First-principles data

| Compound | Symmetry | Theory | Result |
|---|---|---|---|
| calcium gold aluminum silicide CaAu$_{2}$AlSi | I$\bar{4}$m2, tetragonal | r2SCAN meta-GGA | CIELAB lightness L* 83; colour parameter a* -6; CIE b* 10; CIELAB chroma C* 12 |
| C$_{12}$H$_{17}$ClN$_{3}$O$_{6}$ | Fdd2, orthorhombic | r²SCAN+rVV10 | electron band mass 8.30 m0 |
| Ta$_{5}$Ru$_{6}$Al intermetallic | Immm, orthorhombic | r2SCAN meta-GGA | V/N 15 Å³ per atom |
| Ba$_{2}$CoSe$_{2}$O$_{6}$Cl$_{2}$ | Pnnm, orthorhombic | r²SCAN+U shifted to the HSE06 gap | direct absorption edge (α = 1 μm⁻¹) 5.24 eV; theoretical absorption edge offset above E$_{g}$ 0.39 eV; direct absorption edge (α = 10 μm⁻¹) 5.96 eV; α$_{dir}$(589 nm) 0.00 per μm; photovoltaic efficiency limit of a 0.5 μm film from direct optical transitions 0.0 % |
| thallium titanium oxide Tl$_{2}$Ti$_{2}$O$_{5}$ | C2/m, monoclinic | r2SCAN meta-GGA | mean Bader effective charge Q$_{B}$ of Tl 0.75 e; mean Bader effective charge Q$_{B}$ of Ti 2.27 e; mean Bader effective charge Q$_{B}$ of O -1.21 e |
| Ba2Bi2S5 | C2/m | r²SCAN+rVV10 | CB effective mass m$_{e}$* at 9° from the a* direction 0.18 m0; effective mass m$_{n}$* for electrons 9° away from the c axis 0.73 m0; m$_{e}$*[010] 2.4 m0 |
| Sc$_{3}$Au$_{4}$ intermetallic | I4/mmm, tetragonal | r2SCAN meta-GGA | total DOS at the Fermi energy calculated with SOC 0.45 per eV per atom |
| C$_{16}$H$_{6}$S$_{6}$ | C2/c, monoclinic | r²SCAN+rVV10 shifted to the HSE06 gap | theoretical absorption edge offset above E$_{g}$ 0.25 eV; direct absorption edge (α = 10 μm⁻¹) 2.35 eV; α$_{dir}$(589 nm) 0.00 per μm; photovoltaic efficiency limit of a 0.5 μm film from direct optical transitions 13.1 % |